We ran PBEsol+DMFT on LaNi2Ga intermetallic (P63/mmc, hexagonal) and found that its maximum long-time d-shell magnetic moment in the paramagnetic phase is 0.067 μB, its largest unscreened (instantaneous) d-shell local moment is 0.996 μB and its quasiparticle mass enhancement 1/Z is 1.212.

We ran LDA on C6H9N3S2 (P21) (-2.4% biaxial strain in the (001) plane) and found that its effective mass of electrons is 2.34 m_0.

When Ba2LaTaO6 (barium lanthanum tantalum oxide) (R-3, rhombohedral) is calculated with evGW0@r2SCAN (remark: doubtful: the cells may differ in a second way, such as a distortion that only some of them made, so their differences needn't come from the stated change), the computed bandgap is 5.48 eV.

We ran HSE on FrCsMnF5 (francium cesium manganese fluoride) (Pmmm, orthorhombic) (constrained to the FrRbMnF5 lattice) and found that its average nearest-neighbour interatomic distance is 2.204 Å and its Cs-site bond length averaged over the 10 nearest neighbours is 3.048 Å.

We ran PBEsol+DMFT on Cu2 Fe2 O5 S2 Sr3 (I4/mmm, tetragonal) and found that its maximum long-time d-shell magnetic moment in the paramagnetic phase is 4.634 μB and its largest unscreened (instantaneous) d-shell local moment is 4.668 μB.

When Hf3ZrFe8 (R3m) is calculated with r²SCAN, the formation energy is -0.24 eV atom⁻¹.

When Be1 Hg5 Se5 Te1 (Pmm2, orthorhombic) is calculated with GGA-PBEsol, the formation energy is -0.22 eV atom⁻¹.

When IrAu7 intermetallic (Fm-3m, cubic) is calculated with r²SCAN, the formation energy is 0.17 eV atom⁻¹.

When Au2SnSb (gold tin antimonide) (P-6m2, hexagonal) is calculated with HSE (remark: doubtful), the Fermi-surface average of vF is 9.739 10⁵ m/s.

When CrPt2Cd intermetallic (P4/mmm, tetragonal) is calculated with GGA-PBEsol, the bulk modulus B is 188 GPa.

When Ti5TaSb2 (titanium tantalum antimonide) (P-4m2, tetragonal) (under uniaxial strain of -2% in the [001] direction) is calculated with r²SCAN, the computed bandgap is 0.00 eV.

We ran GGA-PBEsol on Ir7Pd2 (P-31m) and found that its computed bandgap is 0.00 eV.

When CdS (cadmium sulfide) (R3m, rhombohedral) (at a pressure of 3 GPa) is calculated with mTASK, the computed bandgap is 3.08 eV. Experimentally, CdS (P63mc) at ambient pressure has a band gap of 2.4 eV (bulk).

We ran HSE on PtAg3 intermetallic (I4/mmm, tetragonal) (constrained to the PtZn3 lattice) and found that its computed bandgap is 0.00 eV.

We ran r²SCAN on BeZnSn2As4 (beryllium zinc tin arsenide) (I-42m, tetragonal) and found that its formation energy is -0.26 eV atom⁻¹.

When La2SnBr2 (lanthanum tin bromide) (P-3m1, trigonal) is calculated with HSE06+D3(BJ), the volume per atom is 33.3 Å³/atom.

We ran PET-OMat-S (machine-learned potential) on Cr4Al intermetallic (I4/m, tetragonal) and found that its volume per atom is 12.0 Å³/atom.

When Rh5Cu3 intermetallic (Cmmm, orthorhombic) (constrained to the Pt5Cu3 lattice) is calculated with MACE-MPA-0 (machine-learned potential), the bulk modulus B is 133 GPa.

When NaUO4 (sodium uranium oxide) (R-3m, rhombohedral) (+3.6% (0001) biaxial strain, out-of-plane dimension fixed) is calculated with HSE12s, the DOS within ~0.2 eV of EF is 0.188 states/eV per atom, the total energy per atom referenced to zero strain is 32.09 meV per atom and the average in-plane stress (tensile positive) is 9.808 GPa.

We ran GGA-PBEsol on CoPt6Ni intermetallic (P4/mmm, tetragonal) and found that its longitudinal wave velocity of the polycrystalline aggregate is 4.677 km/s, its aggregate shear-wave velocity VS is 2.402 km/s and its ΘD (elastic) is 332.1 K.

We ran GGA-PBEsol on Ca2Ni3As (calcium nickel arsenide) (R-3m, rhombohedral) and found that its DOS within ~0.2 eV of EF is 0.552 states/eV per atom.

We ran r²SCAN on SnGe (tin germanide) (P63mc, hexagonal) and found that its softest optical mode frequency at q = 0 (negative if unstable) is 44.66 cm-1.

We ran HSE on As1 Ba1 Bi1 Mg2 (P3m1, trigonal) and found that its E − E(Cm order, 50% unlike pairs) is 0.016 meV per atom.

We ran WC on Cd2SnSiP4 (I-4) and found that its effective mass of electrons is 0.10 m_0.